Simulation summary

Q: What does MACE-MPA-0 (machine-learned potential) give for a Hf-on-Zr substitution (Hf_Zr) in ZrSe in P6_3/mmc, #194 (1 in 18)?
A: The substitution energy is 0.4 eV.

Q: What does GGA-PBE give for a Ge-on-Si substitution (Ge_Si) in FeSi-type RuSi (1 in 16)?
A: The substitution energy is 0.8 eV.